MoCl5* dissociation to MoCl4* + Cl* on CO/Mo(110) with 5.3 CO species/nm², A = 1.12 nm²
functional: RPBE//rev-vdW-DF2
remark: any barrier to entering the layer is left out
energy of the transition state relative to the gas-phase reactant: -3.31 eV

the reaction HCOOH* → CHOH* + O* on Ir(111) precovered with 1.2 (EtCp) per nm², 1.61 nm² cell
functional: optB88-vdW//rev-vdW-DF2
remark: the same calculation in rev-vdW-DF2 missed its lab check on clean surfaces' barriers; any barrier to entering the layer is left out
energy of the transition state relative to the gas-phase reactant: 0.07 eV